Calculated properties

crystal, space group, system, theory, remark, result
germanium dangling bond back-bonded to three germanium atoms near the interface of GeO2 with Ge(001), -, "1.5 Å into the Ge from interface 2, total charge 0, reaction: Ge• + HF → Ge-F + H", LC-ωPBE + transition-state theory with a kT/h prefactor, "one path at one site in one model; the released atom ends up bonded, not free; not checked against measurements", "log10(k_forward [s⁻¹]), ZPE included, at 125 °C -9.0; log10(k_forward [s⁻¹]), ZPE included, at 400 °C 0.2; log10 of the ZPE-corrected reverse rate constant in s⁻¹ at 125 °C 3.2; log10 of the ZPE-corrected reverse rate constant in s⁻¹ at 400 °C 7.4"
the reaction WOF4* → WF4* + O* on Si-terminated tetragonal WSi2(112) precovered with 3.2 N(CH3)2 per nm², -, 1.24 nm² cell, rev-vdW-DF2, "this method missed its lab check on clean surfaces' barriers; the barrier may be too high, as the path starts above the reactants' lowest state; the surface itself rearranges; a lower path, on which other bonds change too, may exist; any barrier to entering the layer is left out; only an estimate, as no saddle converged; further bonds break past the saddle", transition-state energy relative to the gas-phase reactant 0.14 eV
monoclinic (P21/c) Hf0.5Zr0.5O2 with Ti on 12.5% of the cation sites, -, "clamped to the polar phase's (111) plane at -2% biaxial strain, in its own lowest orientation, one quasi-random Hf14Zr14Ti4O64 cell", r²SCAN+rVV10, the monoclinic phase is strongly distorted, effective number of nearest neighbors of O 3.2; average bond length of O 2.093 Å
α-aluminum oxide, -, "Hf–H complex (Hf_{Al}–H_{i}), charge +1, spin 1/2, about C1 symmetry, nucleus: H with 2 O at 1.78 to 2.03 Å, 1 Hf at 1.92 Å and 1 Al at 1.93 Å, part of the defect and with the most spin", DD-PBE0 on HSE06 geometries, this charge is never the stable one, isotropic component of the ¹H hyperfine tensor 1214 MHz; ¹H anisotropic hyperfine constant b (A∥ = a + 2b) 13.1 MHz; Voronoi atomic spin population ρ 0.593 electrons
reaction HfH(NH2)CpCl2* → Hf(NH2)CpCl2* + H* on Hf/N-terminated HfN(100), -, -, r²SCAN+rVV10//rev-vdW-DF2, this method puts whole depositions too far uphill, "reaction energy relative to isolated adsorbed species, without coadsorbate interactions 0.20 eV"
the reaction Ta(CH3)3Cl2* → Ta(CH3)2Cl2* + CH3* on Al-terminated Al3Ta(110) precovered with 7.2 CH3 per nm², -, 1.4 nm² cell, rev-vdW-DF2, "this method missed its lab check on clean surfaces' barriers; the layer has a lower arrangement that the search missed; the barrier may be too high, as the path starts above the reactants' lowest state; the layer rearranges into a higher form than its reference, and a lower one may exist; a lower path may have been missed; only an estimate, as no saddle converged; DFT didn't follow the whole path", E_a from the adsorbed reactant 1.41 eV; transition-state energy relative to the gas-phase reactant 1.06 eV
amorphous 10:1:1 indium-gallium-zinc oxide, -, "O atom (bonded to 4 In; 3.61 Å from the defect) at interstitial H (charge -1; as a hydroxyl; nearest metals Ga at 2.5 Å, In at 2.7 Å, In at 2.9 Å, In at 2.9 Å and In at 2.9 Å)", HSE06 on r²SCAN geometries, "such values missed their lab check; a learned potential made the glass; metals trap two of the electrons, and in HSE06 such forms are almost never as stable as charge +1", ¹⁷O quadrupole coupling constant (C_Q) -2.71 MHz
HF-induced splitting of SiH2(GeH3)-OH (SiGe model cluster) at its Si–O bond under aqueous conditions, -, "3 further explicit waters, etchant at 1 mol/L, associative path", ωB97M-V/SMD//B3LYP-D4, this method missed its lab check, gas-phase electronic contribution to the activation free energy at 25 °C 47.7 kJ mol⁻¹; contribution of implicit solvation to the free energy of activation at 25 °C -49.4 kJ mol⁻¹; zero-point vibrational energy (ZPVE) contribution to the Gibbs energy of activation at 25 °C 9.6 kJ mol⁻¹; thermal correction to ΔH‡ at 25 °C (ZPE not included) -1.6 kJ mol⁻¹; entropic barrier −TΔS‡ at 25 °C 51.7 kJ mol⁻¹
O3 adsorbed on Ru(0001) precovered with 1.3 dmpd per nm², -, "1.59 nm² cell, dmpd: 2,4-dimethylpentadienyl", rev-vdW-DF2, "includes a transfer of charge that depends on the cell, and is probably overstated; an adsorbed state may be short-lived; only a state on top of the layer, and a chemisorbed one may have been missed; it may split as it lands", maximum O-O bond length within the adsorbate 1.33 Å
gaseous InH2(NMe2), -, name: (dimethylamido)dihydridoindium, G0W0@ωB97X-D3(BJ)//ωB97X-D3(BJ), not checked against measurements, "IE of occupied level 8, numbered from the top with degenerate levels merged 15.2 eV; IE of occupied level 9, numbered from the top with degenerate levels merged 16.0 eV; IE of occupied level 10, numbered from the top with degenerate levels merged 19.7 eV; IE of occupied level 11, numbered from the top with degenerate levels merged 22.7 eV; IE of occupied level 12, numbered from the top with degenerate levels merged 24.3 eV; IE of occupied level 13, numbered from the top with degenerate levels merged 27.2 eV"
LiF (lithium fluoride), Fm-3m, "in tension along [110], other stresses relaxed", DFT-PBEsol, past the first instability in r2SCAN, true stress at 15% tensile strain 11.4 GPa; true stress at 17.5% tensile strain 12.1 GPa; true stress at 20% tensile strain 12.6 GPa; true stress at 22.5% tensile strain 12.9 GPa; true stress at 25% tensile strain 13.0 GPa; true stress at 27.5% tensile strain 13.0 GPa
Br-terminated Si(100)-(2×1) (one Br per dimer atom), -, "one impact of a neutral 25 eV Ne atom, incident along the normal, on a line that passes 0.93 Å from Br 2.1 Å above the top and 0.70 Å from Si at the top, slab at 0 K, at the moment of the greatest force on the projectile", DFT (r2SCAN), "not checked against measurements; one trajectory, not a mean", "relative potential energy (reference: substrate at rest, projectile far from the surface) 12.54 eV"